| Formula | Symmetry | Method | Remark | Conduction-band effective mass [m0] |
|---|---|---|---|---|
| rhombohedral Al$_{4}$InSb$_{5}$ | R3m, No. 160 | GGA-PBEsol | doubtful | 0.16 |
| tetragonal strontium thioaluminate | I422, No. 97 | GGA-PBEsol | - | 0.45 |
| trigonal GaAl$_{2}$Sc$_{3}$N$_{6}$ | P3m1, No. 156 | r2SCAN+D3(BJ) | - | 0.30 |
| trigonal HgCd$_{3}$S$_{3}$Se | P3m1, No. 156 | MVS | - | 0.17 |